| Formula | Symmetry | System | Method | Remark | Result |
|---|---|---|---|---|---|
| CdSiAs2 | Ama2 | - | MACE-MPA-0 (machine-learned potential) | - | softest optical mode frequency at q = 0 (negative if unstable) 16.62 cm-1 |
| vanadium iridium cobalt germanide (VIrCoGe) | P4mm, tetragonal | - | MACE-MPA-0 (machine-learned potential) | - | softest optical mode frequency at q = 0 (negative if unstable) 93.29 cm-1 |
| indium gallium nitride (In6Ga2N) | Fm-3m, cubic | - | PBEsol | - | softest optical mode frequency at q = 0 (negative if unstable) -40.93 cm-1 |
| AgK5O2Se | P4/mmm, tetragonal | - | PET-MAD-S 1.6 (machine-learned potential) | - | softest optical mode frequency at q = 0 (negative if unstable) 55.65 cm-1 |
| Co4SSe3 | Pmn2_1, orthorhombic | - | PET-OMat-S (machine-learned potential) | - | softest optical mode frequency at q = 0 (negative if unstable) -47.51 cm-1 |
| Cd3Hg2Se3TeS | Cm | - | Stillinger-Weber (force field) | - | softest optical mode frequency at q = 0 (negative if unstable) 47.40 cm-1 |
| Co2Cu2Al3 | I4mm | - | PET-OMat-S (machine-learned potential) | - | softest optical mode frequency at q = 0 (negative if unstable) 116.3 cm-1 |
| uranium bismuth oxide (UBi2O6) | P-3m1, trigonal | +3% (0001) biaxial strain, out-of-plane dimension fixed | r²SCAN | - | softest optical mode frequency at q = 0 (negative if unstable) 46.65 cm-1; average high-frequency dielectric constant 7.086; long-wavelength refractive index n_∞ averaged over polarisation directions 2.662; n_e − n_o -0.093 |
| barium thallium oxide (Ba2Tl2O5) | Ima2, orthorhombic | - | MACE-MPA-0 (machine-learned potential) | - | softest optical mode frequency at q = 0 (negative if unstable) 54.70 cm-1 |
| CS2 | Pnma, orthorhombic | at 2 GPa | PBEsol+D3(BJ) | - | softest optical mode frequency at q = 0 (negative if unstable) 36.25 cm-1 |
| CaSbO3 | R-3 | - | SevenNet-l3i5+D3(BJ) (machine-learned potential) | - | softest optical mode frequency at q = 0 (negative if unstable) 124.7 cm-1 |
| intermetallic Sc4Ag2LiAl | R-3m, rhombohedral | - | PET-OMat-S (machine-learned potential) | - | softest optical mode frequency at q = 0 (negative if unstable) 65.63 cm-1 |
| cesium lanthanum lead oxide (CsLaPb2O6) | P4/mmm, tetragonal | - | SevenNet-0 (machine-learned potential) | - | softest optical mode frequency at q = 0 (negative if unstable) -101.5 cm-1 |
| Al3CuNiPtZr3 | P-6, hexagonal | - | EAM (force field) | - | softest optical mode frequency at q = 0 (negative if unstable) 73.31 cm-1 |
| intermetallic IrCo3Ni2 | Amm2, orthorhombic | - | PBEsol | - | softest optical mode frequency at q = 0 (negative if unstable) 114.8 cm-1 |
| manganese vanadium sulfide (Mn2VS4) | C2/m, monoclinic | - | SevenNet-0 (machine-learned potential) | - | softest optical mode frequency at q = 0 (negative if unstable) -72.96 cm-1 |
| rubidium iron bromide (Rb2FeBr5) | I4mm, tetragonal | - | PET-OMat-S (machine-learned potential) | not the ground state | softest optical mode frequency at q = 0 (negative if unstable) 12.68 cm-1 |
| SnRe3S4Te4 | R3m, rhombohedral | - | MACE-MPA-0 (machine-learned potential) | - | softest optical mode frequency at q = 0 (negative if unstable) 39.17 cm-1 |
| cesium silver cadmium selenide (CsAgCdSe2) | I-4m2, tetragonal | - | BLYP | - | softest optical mode frequency at q = 0 (negative if unstable) 32.95 cm-1 |
| intermetallic Mg2Au3Ag4 | C2/m, monoclinic | - | SevenNet-0 (machine-learned potential) | - | softest optical mode frequency at q = 0 (negative if unstable) 44.40 cm-1 |
| yttrium manganese nickel antimonide (Y2MnNi4Sb3) | P-4m2, tetragonal | - | PBEsol | - | softest optical mode frequency at q = 0 (negative if unstable) 39.09 cm-1 |
| C12H12S4 | P2_1/c, monoclinic | at 0.5 GPa | r²SCAN+D3(BJ) | - | softest optical mode frequency at q = 0 (negative if unstable) 21.07 cm-1 |
| CuSbS2 | R3m | - | MACE-MPA-0 (machine-learned potential) | - | softest optical mode frequency at q = 0 (negative if unstable) 17.80 cm-1 |
| NiPdPtZr3Si3 | P-62m, hexagonal | - | MACE-MPA-0 (machine-learned potential) | - | softest optical mode frequency at q = 0 (negative if unstable) 12.69 cm-1 |
| intermetallic Co8Ru | I4/mmm, tetragonal | - | PBEsol | - | softest optical mode frequency at q = 0 (negative if unstable) 155.2 cm-1 |
| intermetallic YHf4Fe5 | P4/mmm, tetragonal | - | PET-OMat-S (machine-learned potential) | - | softest optical mode frequency at q = 0 (negative if unstable) 41.31 cm-1 |
| intermetallic Sc4PtNi2Ga | R-3m, rhombohedral | - | PBEsol | - | softest optical mode frequency at q = 0 (negative if unstable) 56.78 cm-1 |
| Sn2GeSiO8 | I-4 | - | SevenNet-0 (machine-learned potential) | - | softest optical mode frequency at q = 0 (negative if unstable) 91.59 cm-1 |
| intermetallic Cd3In | Pm-3m, cubic | +1.6% (001) biaxial strain | PBEsol | - | softest optical mode frequency at q = 0 (negative if unstable) 55.15 cm-1 |
| β-brass (ZnCu) | - | +1.5% (111) biaxial strain | r²SCAN | - | softest optical mode frequency at q = 0 (negative if unstable) 189.3 cm-1 |
| C3H5N5 | P2_1/c, monoclinic | at 1 GPa | r²SCAN+D3(BJ) | - | softest optical mode frequency at q = 0 (negative if unstable) 36.79 cm-1 |
| Co4Al3Si | P4/mmm | - | PET-OMat-S (machine-learned potential) | - | softest optical mode frequency at q = 0 (negative if unstable) 118.5 cm-1 |